1. GeWO4 (space group C2/m), (1 0 0) facet, against: TiO2: band alignment (HSE06, as a correction to r2SCAN+rVV10) HSE06 electron injection barrier from rutile TiO2 at the most stable facet 1.47 eV, HSE06 hole injection barrier from rutile TiO2 -3.78 eV, HSE06 minimum band offset relative to rutile TiO2 -3.78 eV
2. SrBON (space group P-1), (1 0 -1) facet: r2SCAN (remark: about 0.6 eV less on a face of like energy) electron affinity (semilocal DFT) 0.97 eV, ionization potential (semilocal DFT) 4.79 eV
3. BaLaCuO2(BO3) (space group P4bm): r2SCAN compression modulus 117 GPa
4. Hf2Si3Te (space group Cmcm): r2SCAN+rVV10 net magnetic moment μ 0.00 μB per atom
5. GaBe2PN4 (space group I-4), (1 1 2) facet: r2SCAN (remark: may be polar) surface energy σ 2.69 J/m2
6. CuBS2 (space group P2_1): r2SCAN compression modulus 120 GPa
7. Ca2BaLi4Si2N6 (space group C2/m): r2SCAN shear modulus μ 65 GPa, Young's modulus 159 GPa
8. AlSi29C29N (space group Cm): r2SCAN theoretical band-gap energy 2.65 eV